Computed values

- adsorbate-free Rh (111) facet, surface Rh atom (bonded to 9 Rh, and to F of the adsorbate; 0.1 Å above the adsorbate-free surface's top heavy atom; one of 3 alike) beside intact adsorbed TiF4, coverage 1.01 × 10¹⁴ cm⁻²: r2SCAN on r2SCAN+rVV10 geometries Bader atomic charge q(Rh) in the electronic ground state 0.14 e, Rh Bader charge (core-hole state, incl. hole charge) 0.01 e